Computed values

| Compound | Symmetry | System | Theory | Remark | Result |
|---|---|---|---|---|---|
| mercury(II) fluoride | #62 | - | HSE06 | - | density 9.498 g/cm³; mean distance to the nearest neighbour 2.266 Å; lattice constant a 5.881 Å; lattice constant b 3.796 Å; lattice constant c 7.475 Å; mean distance from the Hg site to its 7 nearest neighbours 2.386 Å |
| RbZn2BO3Cl2 | #155 | at p = 6 GPa | PBEsol+D3(BJ) | - | computed smallest direct gap 3.986 eV |
| NaSbTe2 | #166 | - | HSE06 | - | formation energy -0.50 eV per atom |
| ZrPt2SSe5 | P3m1 | - | r2SCAN+D3(BJ) | - | density of states within about 0.2 eV of the Fermi level 0.100 states/eV per atom |
| W3Mn | #65 | - | r2SCAN-L | doubtful: it includes the strain energy of another functional's geometry | formation energy 0.05 eV per atom |
| Ni5Al3 | #65 | (100) in-plane biaxial strain of +2%, no out-of-plane cell relaxation | LDA (VWN) | - | density of states within about 0.2 eV of the Fermi level 0.522 states/eV per atom |
| TaNb3Pt4 | #42 | - | PET-OMAD-S (machine-learned potential) | - | transverse speed of sound in a polycrystal 2.522 km/s; elastic Debye temperature 333.7 K |
| YAgAl | #189 | - | PBEsol | without LO-TO splitting | highest zone-center phonon 260 cm⁻¹ |
| Ta2Mo | P4/nmm | - | EAM (force field) | - | lowest optical phonon at the zone centre (negative if imaginary) 75.11 cm⁻¹ |
| ScZnRhO4 | Imma | - | MACE-MPA-0 (machine-learned potential) | without LO-TO splitting | highest zone-center phonon 582 cm⁻¹ |
| Cd2STe | #156 | - | PBEsol | - | shear modulus (Hill average) 14.22 GPa; Young's modulus (Hill average) 38.87 GPa; elastic constant C11 68.08 GPa; elastic constant C12 40.14 GPa; elastic constant C13 34.84 GPa; elastic constant C33 80.77 GPa |
| In2AlGaS4 | #8 | (010) plane strained biaxially by +1% | HSE06 | - | computed smallest direct gap 2.183 eV |
| InAlAsSb | #25 | - | vdW-DF-C09 | - | volume 28.8 Å³ per atom |
| Sc2In2AlN5 | #166 | - | PBEsol | - | long-wavelength refractive index (mean over directions) 2.983 |
| Pb2Si3 | #166 | at the lattice parameters of Sn2Si3 | r²SCAN | - | mean distance to the nearest neighbour 2.473 Å; mean distance from the Pb site to its 4 nearest neighbours 2.624 Å |
| TiRhAl | #194 | - | HISS | without LO-TO splitting | highest zone-center phonon 340 cm⁻¹ |